Simulation summary

HSE06 run on C (space group Fd-3m, no. 227), substitutional Al impurity, charge +1, spin 1, about C3v symmetry, nucleus: C with 4 C at 1.49 to 1.56 Å, 1.49 Å from the atom with the most spin, mean of 3 alike (remark: probably depends on the cell's size) finished: A(¹³C) principal value (smallest in magnitude) = -2.12 MHz, principal ¹³C hyperfine coupling constant of intermediate magnitude = -5.97 MHz, ¹³C hyperfine principal value Azz (largest in magnitude) = -6.14 MHz, core-polarization contribution to the ¹³C isotropic hyperfine coupling constant = -0.86 MHz
HSE06 run on 4H-SiC, Y-on-Si substitution, 4H polytype, charge 0, spin 1/2, on the quasi-cubic site of Si, about Cs symmetry, nucleus: C with 3 Si at 1.81 to 1.83 Å and 1 Y at 2.20 Å, 3.77 Å from the atom with the most spin, mean of 2 alike finished: A(¹³C) principal value (smallest in magnitude) = -0.75 MHz, principal ¹³C hyperfine coupling constant of intermediate magnitude = -1.46 MHz, ¹³C hyperfine principal value Azz (largest in magnitude) = 10.6 MHz, core-polarization contribution to the ¹³C isotropic hyperfine coupling constant = -4.47 MHz
HSE06 run on β-Si₃N₄ (space group P6₃/m, no. 176), C-on-N substitution adjacent to a B-on-Si substitution, charge -1, spin 1/2, on the N site with 3 Si at a mean 1.73 Å, about Cs symmetry, nucleus: C with 1 B at 1.64 Å and 2 Si at 1.82 Å, part of the defect and with the most spin finished: A(¹³C) principal value (smallest in magnitude) = -1.28 MHz, principal ¹³C hyperfine coupling constant of intermediate magnitude = -1.52 MHz, ¹³C hyperfine principal value Azz (largest in magnitude) = 199 MHz, core-polarization contribution to the ¹³C isotropic hyperfine coupling constant = -76.2 MHz
HSE06 run on quartz (SiO₂) (space group P3₂21, no. 154), P-on-Si substitution adjacent to a C-on-O substitution, charge +1, spin 1, about C1 symmetry, nucleus: C with 1 P at 1.71 Å and 1 Si at 1.82 Å, part of the defect and with the most spin finished: A(¹³C) principal value (smallest in magnitude) = 40.9 MHz, principal ¹³C hyperfine coupling constant of intermediate magnitude = 152 MHz, ¹³C hyperfine principal value Azz (largest in magnitude) = 156 MHz, core-polarization contribution to the ¹³C isotropic hyperfine coupling constant = -84.0 MHz